yttrium manganese germanide YMn2Ge2 in I4/mmm, (112) facet by r2SCAN → E$_{vac}$ − E$_F$ 4.18 eV
CuGeON in Pmc21, (110) surface by r2SCAN → E$_{vac}$ − E$_F$ 5.61 eV
MnCoGe$_4$ (114) in I4/m by r2SCAN → E$_{vac}$ − E$_F$ 4.43 eV
WMoB (113) in Fmmm by PBEsol → E$_{vac}$ − E$_F$ 4.83 eV
Cu$_6$Zn$_2$Ge (110) in Cmcm by r2SCAN → E$_{vac}$ − E$_F$ 4.40 eV
Sc$_3$Cu$_4$Si$_4$ (114) in Immm by PBEsol → E$_{vac}$ − E$_F$ 4.28 eV
CaTa$_2$Al$_4$ (101) in I4/mmm by r2SCAN → E$_{vac}$ − E$_F$ 3.24 eV
Sc$_5$AsTe$_5$ (010) in C2/m by r2SCAN+rVV10 → E$_{vac}$ − E$_F$ 3.84 eV
NbSi (112) in Cmcm by r2SCAN → E$_{vac}$ − E$_F$ 4.14 eV
Ta2Ga in I4/mcm, (211) surface by r2SCAN → E$_{vac}$ − E$_F$ 4.46 eV
ScGe$_2$ (151) in Cmcm by LDA → E$_{vac}$ − E$_F$ 3.86 eV
Ti$_3$GaN (110) in Pm$\bar{3}$m by r2SCAN → E$_{vac}$ − E$_F$ 2.92 eV